formula  case  theory  remark  result
SiCl4 adsorbed at the fluorinated (-111) face of monoclinic HfO2, 18.3 F per square nanometre  0.76 intact molecules per nm²  r2SCAN+rVV10  the surface is metastable, as it has a lower form  shortest nonbonded distance from adsorbate Cl to surface Hf 3.80 Å; largest change in Si-Cl bond length on adsorption 0.018 Å
the aqueous cleavage of the Si-O bond of Si(OSiH3)2(CH3)-OSiH3 (a cluster model of a low-k organosilicate) by F⁻  3 further explicit waters, etchant at 1 mol/L, associative path  PBE0-D3(BJ)/SMD//B3LYP-D4  this method missed its lab check  Gibbs energy barrier at 25 °C (largest rise from the reactants or any minimum reached first) 86.2 kJ/mol; log10 of the Eyring rate per bond in s⁻¹ (25 °C, 1 mol/L of etchant) -2.3
oxygen–tantalum neutral-atom pair in isolation  ΔE = E_pair − ΣE_atom, lowest electronic state identified  scalar-relativistic PBE0  not checked against measurements  interaction energy (0.5 Å apart) 853.9 eV; interaction energy (0.6 Å apart) 465.2 eV; interaction energy (0.7 Å apart) 257.1 eV
one Mn atom on substrate-free monolayer 1H-WSe2 with an isolated O_Se point defect in the top Se sublayer  deposited from above, final relaxed position, 81 atoms in the periodic sheet  r2SCAN+rVV10  -  highest filled level relative to the vacuum (on the atom's side) -3.92 eV; lowest empty level relative to the vacuum (on the atom's side) -3.70 eV
vapor-phase elimination of atomic Cl from InCl2(OSiH3) to give InCl(OSiH3)  -  r2SCAN-D4//ωB97X-D3(BJ)  not checked against measurements  bond dissociation energy at 0 K 3.60 eV
bare Pt(111) slab  one impact of a neutral 6.8 eV Xe atom, approach at 30° from perpendicular, extrapolated incoming path passing two first-layer Pt atoms at 1.38 and 1.12 Å, target temperature 0 K  r2SCAN molecular dynamics  not checked against measurements; one trajectory, not a mean  kinetic energy of the reflected Xe 3.23 eV; share of its energy that the reflected Xe keeps 47.6 %; exit angle of the reflected Xe (from the normal) 50 degrees; scattering angle of the reflected Xe (from its incident direction) 101 degrees
amorphous InGaZnO4 with a low mass density of 4.75 g cm⁻³  In atom (bonded to 5 O; 3.93 Å from the defect) at an O vacancy holding two H (charge 0; as two H on metals; the missing O was bonded to 2 In, 1 Ga and 1 Zn; nearest metals Zn at 2.0 Å, Ga at 2.4 Å, In at 2.5 Å, In at 2.5 Å and Ga at 3.3 Å)  r²SCAN  not checked against measurements; a learned potential made the glass; with the core hole its sign may differ  initial-state In 1s binding-energy shift (relative to its element's mean in the defect-free film) 0.22 eV; initial-state In 1s binding-energy shift (relative to the same atom without the defect) 0.06 eV
amorphous SiO2 with 4.1×10¹⁴ OH/cm²  reaction [C5H13O2Si]* + Ru(tmm)(CO)3 → [C5H13O2Si]Ru(tmm)(CO)2* + CO (Ru(tmm)(CO)3 = tricarbonyl(trimethylenemethane)ruthenium) at a full inhibitor layer of trimethoxy(propyl)silane (bound by Si(nPr)(OMe)3 + H* → SiC5H13O2* + CH4O; 2.8 per nm²), in-plane cell area 1.45 nm², pressure of the gas 10 Pa  transition-state theory on HSE06-D3(BJ)//r2SCAN+rVV10  not checked against measurements; an unconfirmed saddle; one patch of a glass that a learned potential made; the slab has a lower form; with estimated vibrations  Arrhenius activation energy of the reaction from the adsorbed state (250 °C) 1.75 eV; log10 of the rate constant of the reaction from the adsorbed state in s⁻¹ (250 °C) -5.0; log10 of the reverse rate constant in s⁻¹ (250 °C) 9.2; log10 of the reaction probability per collision (250 °C) -19.2